{"formula": "YAuGe", "sg": "P63mc", "case": "(10-10) surface, ending in AuGe over 2 Y", "xc": "r²SCAN", "scalar surface stress ½ Tr f (positive if tensile) [N/m]": 1.6}